Simulation summary

At the DFT (r2SCAN) level, Sr4Bi6O19 (I23) shows a density of 6.91 g/cm³, an energy above competing phases of 66 meV/atom and a cohesive energy of 4.17 eV/atom.
At the DFT (r2SCAN) level, AlIr2O6 (Cmmm, #65) shows a density of 9.25 g/cm³, an energy above competing phases of 36 meV/atom, a cohesive energy of 5.41 eV/atom and a states at Fermi level of 0.23 per eV per atom.
At the DFT (r2SCAN) level, Hf4TaC4N (C2/m, #12) shows a density of 13.24 g/cm³, an energy above competing phases of 0 meV/atom, a cohesive energy of 8.09 eV/atom and a states at Fermi level of 0.21 per eV per atom.
According to DFT (r2SCAN), Sc3IrO6 (R-3, #148) has a density of 5.99 g/cm³, an energy above competing phases of 74 meV/atom and a cohesive energy of 6.66 eV/atom.
At the r2SCAN+rVV10 level, LaYN2 (P4/nmm) shows a density of 6.39 g/cm³, an energy above competing phases of 56 meV/atom and a cohesive energy of 6.30 eV/atom.
According to DFT (r2SCAN), TaPt3 (Pm-3m, #221) has a density of 20.32 g/cm³, an energy above competing phases of 200 meV/atom, a cohesive energy of 6.82 eV/atom and a states at Fermi level of 1.31 per eV per atom.
According to DFT (r2SCAN), magnesium bismuthate (Bi2MgO6) (P-31m, #162) has a density of 7.73 g/cm³, an energy above competing phases of 123 meV/atom and a cohesive energy of 3.84 eV/atom.
According to DFT (r2SCAN), NaLaTiO4 (P4/nmm, #129) has a density of 4.92 g/cm³, an energy above competing phases of 4 meV/atom and a cohesive energy of 6.24 eV/atom.
According to DFT (r2SCAN), SrOsSi2 (Cmcm) has a density of 6.80 g/cm³, an energy above competing phases of 109 meV/atom, a cohesive energy of 5.23 eV/atom and a states at Fermi level of 0.34 per eV per atom.
At the DFT (r2SCAN) level, Lu3Y3Ni2 (Pmc21) shows a density of 7.49 g/cm³, an energy above competing phases of 13 meV/atom, a cohesive energy of 4.55 eV/atom and a states at Fermi level of 0.89 per eV per atom.
At the DFT (r2SCAN) level, BaSi5BO2N7 (P1, #1) shows a density of 3.86 g/cm³, an energy above competing phases of 69 meV/atom and a cohesive energy of 6.09 eV/atom.
According to DFT (r2SCAN), Hf2Zr2TiC3N2 (Cm, #8) has a density of 9.05 g/cm³, an energy above competing phases of 44 meV/atom, a cohesive energy of 7.53 eV/atom and a states at Fermi level of 0.23 per eV per atom.